Computed values

[PBE0-D3(BJ)/SMD//B3LYP-D4] Ge–O bond cleavage in Ge(OH)3-OSiH3 (a cluster model of SiGe oxide) by aqueous OH⁻, plus 4 explicit H2O, etchant conc. 1 M, proceeding associatively (remark: this method missed its lab check; in ωB97M-V/SMD it lies below a neighboring minimum, so is no barrier from that side): Gibbs energy of the second transition state relative to the separated reactants (H transfer, 25 °C) = 9.7 kJ/mol
[r2SCAN on r2SCAN+rVV10 geometries] amorphous HfO2 surface with OH at an areal density of 6.7 nm⁻², Ti atom (bonded to 4 I, and to 2 O of the surface) of intact adsorbed TiI4, coverage = 0.84/nm2 (remark: one small patch, and a learned potential made the glass; less sure, as electrons probably drifted into a level that the hole pulls down): Bader charge of Ti (with the core hole, counting its charge) = 1.60 e, adsorbate's gain of Bader electrons with the core hole (which overstates the charge transfer) = 0.30
[HSE06] beta-Si3N4 [P63/m, #176], Mg–H complex (Mg_Si–H_i), ground-state structure at each charge state q (remark: not checked against measurements): transition level above valence band (0/-1) = 0.70 eV, pressure coefficient of the transition level's height above the valence band (0/-1) = 0 meV/GPa, pressure coefficient of the transition level's depth below the conduction band (0/-1) = 14 meV/GPa
[HSE06 on r2SCAN geometries] amorphous In-Ga oxide (In:Ga = 1:5), O atom (bonded to 1 In and 3 Ga at 1.84 to 2.25 Å), defect-free, quenched sample 4 (remark: such values missed their lab check; a learned potential made the glass): quadrupole coupling C_Q of ¹⁷O = 2.19 MHz
[optB86b-vdW on r2SCAN geometries] hexagonal Ru [P63/mmc, #194], Os in solid solution (remark: the same calculation in r2SCAN missed its lab check on differences between solutes): equilibrium activation energy of diffusion by vacancies, from its most stable site = 5.51 eV
[rev-vdW-DF2] a bilayer of α-In2Se3-type In2Te3 (fourfold side down) on α-In2Se3-type In2Te3 (fourfold side up) in AcBbA CbBaC stacking, sites lettered from the bottom, anions in capitals (remark: not checked against measurements; sensitive to the choice of valence shells): energy relative to AcBbA BaAcB stacking = -15.88 meV per unit cell, interlayer spacing between the facing atomic planes = 3.136 Å
[r2SCAN+rVV10] θ-TaN(0001), with a full layer of NH in the places of the next N, band of the bend of NH bonded to three Ta (the highest in wavenumber of 3 such; 3 modes per cell), simulation cell of 0.9 nm² (remark: such values missed their lab check in r2SCAN+rVV10; an idealized termination): harmonic wavenumber of the band's lowest mode = 774 cm-1, harmonic wavenumber of the band's highest mode = 779 cm-1
[binary-encounter-Bethe (BEB) theory on G0W0 levels//ωB97X-D3(BJ)] gaseous Hf(NH2)3, name: triamidohafnium (remark: not checked against measurements): total electron-impact ionization cross section at 50 eV = 14.2 Å², total electron-impact ionization cross section at 70 eV = 14.6 Å², total electron-impact ionization cross section at 100 eV = 14.1 Å², total electron-impact ionization cross section at 200 eV = 11.0 Å², total electron-impact ionization cross section at 500 eV = 6.45 Å², total electron-impact ionization cross section at 1000 eV = 3.90 Å²
[rev-vdW-DF2] CHCCHC adsorbed on Ir(100): net Bader charge on the adsorbate = -0.64 e, work function change on adsorption (one adsorbate per 1.19 nm²) = -0.52 eV, highest harmonic wavenumber of the adsorbate = 3040 cm-1
[harmonic transition-state theory on r2SCAN+rVV10//rev-vdW-DF2] Si2H6* → SiH3SiH2* + H* on Si-terminated PtSi(011) (b < a < c) with 15.8 Si nm⁻² preadsorbed, A = 1.58 nm² (remark: the same calculation in rev-vdW-DF2 missed its lab check on clean surfaces' barriers; the search may have missed a lower arrangement of the layer): log10 of the forward rate constant in s⁻¹ (200 °C) = 4.9, log10 of the forward rate constant in s⁻¹ (300 °C) = 6.0, log10 of the forward rate constant in s⁻¹ (400 °C) = 6.8, log10 of the reaction probability per collision from the gas (300 °C) = -5.6
[detailed balance with unit sticking on optB88-vdW//rev-vdW-DF2] BH3 adsorbed on Rh(100) (remark: the same calculation in rev-vdW-DF2 missed its lab check on binding energies): log10 of the desorption rate constant in s⁻¹ (200 °C) = -11.7, log10 of the desorption rate constant in s⁻¹ (300 °C) = -6.9, log10 of the desorption rate constant in s⁻¹ (400 °C) = -3.5
[HSE06 ΔSCF on r2SCAN+rVV10 geometries] clean, dimerized Si0.5Ge0.5(100) with p(2x2) dimer buckling, surface Ge atom (bonded to 3 Si, and to Al of the adsorbate; 0.3 Å below the adsorbate-free surface's top heavy atom) beside reacted AlMe2(OiPr) (split into C4H10AlO (on Ge and Si) and CH3 (on Si)), coverage = 0.82/nm2 (remark: its lab check passed, but had no case like this; one random arrangement of the alloy; a 3p hole stands in for the 3d one; other products may be lower): core-level Ge 3d5/2 binding energy (from the vacuum level of the adsorbate-free surface, calibrated to one measured line) = 33.98 eV, core-level Ge 3d5/2 binding-energy shift (relative to the substrate's own line) = 0.04 eV
[rev-vdW-DF2] SiH3N(CH3)2 adsorbed on the Cp-precovered, Co/Si-terminated CoSi(100) surface (1.9 Cp/nm²), A = 1.56 nm² (remark: it may split as it lands): longest Si-H bond length within the adsorbate = 1.81 Å
[r2SCAN+rVV10] SiO2(101) (α-cristobalite, OSiMe3: 2.4 nm⁻², OH: 2.4 nm⁻²), surface O atom (bonded to H and Si, and to Ta of the adsorbate; 3.4 Å below the adsorbate-free surface's top heavy atom) beside intact adsorbed TaF5, coverage = 0.61/nm2 (remark: one of several forms of this termination): bond length O-H = 0.97 Å, bond length O-Si = 1.69 Å, bond length O-Ta (to the adsorbate) = 2.22 Å
[r2SCAN] a-GaZnO (Ga:Zn = 5:1), Ga atom (bonded to 4 O; 3.82 Å from the defect) at an O vacancy holding two H (charge +2; as one H on metal and a hydroxyl; the missing O was bonded to 3 Ga; nearest metals Ga at 1.8 Å, Ga at 1.8 Å, Ga at 2.5 Å, Ga at 3.3 Å and Ga at 3.4 Å) (remark: such values missed their lab check; a learned potential made the glass): quadrupole coupling C_Q of ⁷¹Ga = -20.8 MHz, field-gradient asymmetry η = 0.56
[r2SCAN] a-InZnO (In:Zn = 5:1), Zn atom (bonded to 4 O; 2.72 Å from the defect) at an O vacancy (charge +2; the missing O was bonded to 2 In and 2 Zn; nearest metals Zn at 2.3 Å, In at 2.4 Å, In at 2.4 Å, Zn at 2.7 Å and In at 3.8 Å) (remark: not checked against measurements; a learned potential made the glass; without the cell's charged background, about 0.2 eV higher per unit of positive charge; with the core hole its sign may differ): initial-state Zn 1s binding-energy shift (relative to its element's mean in the defect-free film) = 0.43 eV, initial-state Zn 1s binding-energy shift (relative to the same atom without the defect) = 0.55 eV
[r2SCAN] a-InGaO (In:Ga = 1:1), O atom (bonded to 2 In and 1 Ga; 2.70 Å from the defect) at an O vacancy (charge 0; the missing O was bonded to 3 In and 1 Ga; nearest metals Ga at 1.6 Å, In at 2.1 Å, In at 2.6 Å, In at 2.6 Å and Ga at 3.6 Å) (remark: such values missed their lab check; a learned potential made the glass): quadrupole coupling C_Q of ¹⁷O = 5.32 MHz, field-gradient asymmetry η = 0.57
[r2SCAN] a-GaZnO (Ga:Zn = 1:2), Ga atom (bonded to 4 O at 1.81 to 1.87 Å) (the lower in coupling of 2 such), no defects, quench #5 (remark: such values missed their lab check; a learned potential made the glass): quadrupole coupling C_Q of ⁷¹Ga = -11.5 MHz, field-gradient asymmetry η = 0.87
[LAK on r2SCAN geometries] amorphous In-Ga-Zn oxide (In:Ga:Zn = 1:4:1), Ga atom (neighbours O at 1.83, 1.83, 1.86 and 1.87 Å; nearest metal In at 2.97 Å; 3.98 Å from the defect) at an O vacancy holding one H (charge 0; as H on metal; the missing O was bonded to 1 In and 2 Ga; nearest metals Ga at 1.7 Å, In at 2.2 Å, Ga at 2.9 Å, Ga at 3.2 Å and Ga at 3.6 Å) (remark: not checked against measurements; a learned potential made the glass; it may ionize in a larger cell; the isotropic part lacks core polarization; this form is never the stable one in HSE06): isotropic ⁶⁹Ga hyperfine coupling = 116 MHz, principal ⁶⁹Ga hyperfine value (smallest in size) = 113 MHz, principal ⁶⁹Ga hyperfine value (middle in size) = 113 MHz, principal ⁶⁹Ga hyperfine value (largest in size) = 122 MHz
[HSE06 (relaxed in HSE06) + transition-state theory with r2SCAN prefactors] interstitial H in amorphous In-Ga-Zn oxide (In:Ga:Zn = 3:1:2), 168-atom sample no. 2 (remark: a learned potential made the glass; the activation energy is too high, to judge by measurements): log10 of the defect's diffusivity in cm²/s (charge +1, at 100 °C) = -20.3, log10 of the defect's diffusivity in cm²/s (charge +1, at 200 °C) = -16.4, log10 of the defect's diffusivity in cm²/s (charge +1, at 300 °C) = -13.8, log10 of the defect's diffusivity in cm²/s (charge +1, at 400 °C) = -11.9
[r2SCAN+rVV10//rev-vdW-DF2] Mo(PhMe)2 adsorbed on Mo(110) precovered with 9.1 O per nm², 1.75 nm² cell (remark: the same calculation in rev-vdW-DF2 missed its lab check on clean surfaces; includes a transfer of charge that depends on the cell, and is probably overstated): adsorption energy (negative if bound) = -1.87 eV
[transition-state theory on r2SCAN+rVV10] isolated Au adatom on monolayer WS2 under 1.5% biaxial tensile strain (remark: this method missed its lab check on barriers; the prefactor is assumed, and may be tenfold off): rate per path of hopping in the easiest direction (25 °C) = 1.2e+11 s⁻¹, rate per path of hopping in the easiest direction (100 °C) = 3.4e+11 s⁻¹
[RPBE] lone cobalt atom on copper (111) carrying 25% of a monolayer of nitrogen (remark: the same calculation in r2SCAN+rVV10 missed its lab check on metal adatoms; the adatom is metastable, as it's lower once it enters or rearranges the surface; functionals disagree on its spin; the added element's arrangement is assumed): adsorption energy from the free atom (negative if bound) = -4.663 eV
[RPBE//r2SCAN+rVV10] hydroxylated MgO (111) at a bridging-OH coverage of 13.1 per square nanometre, etch step *Mg + *OH + HF(g) + HF(g) → *Mg-F + HF(g) + H2O(g) (HF turning OH into H2O, with a second HF as the proton's relay), in-plane cell area of 0.91 nm² (remark: not checked against measurements): reaction energy (from the separated reactants to the separated products, at the best site found) = -1.05 eV
[HSE06 on r2SCAN geometries] amorphous oxide with a metal composition of In:Ga:Zn = 2:1:1, H atom (neighbours Zn at 1.68 Å (which has 4 O), Ga at 1.73 Å (3 O), In at 2.30 Å (5 O); nearest O at 2.40 and 2.41 Å) at an O vacancy holding one H (charge -1; as H on metal; the missing O was bonded to 1 In, 1 Ga and 1 Zn; nearest metals Ga at 1.5 Å, In at 1.9 Å, Zn at 2.4 Å, Ga at 3.4 Å and Ga at 3.6 Å) (remark: such values missed their lab check, which had only other elements; a learned potential made the glass; it may ionize in a larger cell; metals trap two of the electrons, and in HSE06 such forms are almost never as stable as charge +1): quadrupole coupling C_Q of ²H = 0.072 MHz, field-gradient asymmetry η = 0.34
[HSE06 + transition-state theory with a kT/h prefactor] a Si dangling bond (backed by two Si and one O) near the interface of HfO2 on Si(001), 0.4 Å into the Si from interface 1, the upper (001) face of Si against HfO2, total charge 0, reaction: Si-F + H2O → Si-OH + HF (remark: one path at one site in one model; an end point may not be fully relaxed; more than one step, with one saddle converged; not checked against measurements): log10 of the zero-point-corrected forward rate per second (at 125 °C) = 4.5, log10 of the zero-point-corrected forward rate per second (at 400 °C) = 8.2
[HSE06] wurtzite GaN, Ge–Li complex (Ge_Ga–Li_Ga), ground-state structure at each charge state q (remark: not checked against measurements): lowest principal value of the elastic dipole (positive if it expands the crystal) (charge +1, Fermi level at the valence band top) = -0.2 eV, middle principal value of the elastic dipole (positive if it expands the crystal) (charge +1, Fermi level at the valence band top) = 3.1 eV, highest principal value of the elastic dipole (positive if it expands the crystal) (charge +1, Fermi level at the valence band top) = 6.6 eV
[HSE06 at r2SCAN's lattice] zinc-blende BN, interstitial B (B_i), tetragonal (D2d) defect with net charge +1: mean distance from B to 2 N neighbours (for the defect's B) = 1.425 Å
[HSE06] alpha-Al2O3, C–Ga complex (C_Al–Ga_Al), charge +3, spin 1, about C1 symmetry, nucleus: Al with 6 O at 1.82 to 1.99 Å, 1.88 Å from the atom with the most spin (remark: the isotropic part lacks core polarization): principal ²⁷Al hyperfine value (smallest in size) = -11.6 MHz, principal ²⁷Al hyperfine value (middle in size) = -13.3 MHz, principal ²⁷Al hyperfine value (largest in size) = -13.6 MHz
[HSE06 ΔSCF on r2SCAN geometries] monoclinic Ga2O3, Al–Hf complex (Al_Ga–Hf_Ga), charge +1, on the Ga site with 6 O at 1.94 to 2.07 Å, atom: Hf with 6 O at 2.01 to 2.16 Å, part of the defect (remark: such values missed their lab check, which had only other elements; the frozen core may make Hf's shifts 10 to 20% too large): core-level Hf 4f binding-energy shift (relative to Hf on Ga's site at charge +1) = 0.03 eV
[PBEsol on HSE06 geometries] diamond-cubic Ge [Fd-3m], Nb on Ge's site, at the measured lattice, charge -1, spin 1, about Td symmetry: net spin on all the Ge atoms = 0.60 electrons, net spin on all the Nb atoms = 1.40 electrons
[HSE06 on r2SCAN+rVV10 geometries] B3-type AlN with cation-site occupancies of 4.17% Sr and 4.17% Si, relaxed lattice parameters and positions (zero stress), one Al44Sr2Si2N48 SQS, no configurational averaging (remark: this method missed its lab check): calculated band gap (counting any defect levels) = 3.00 eV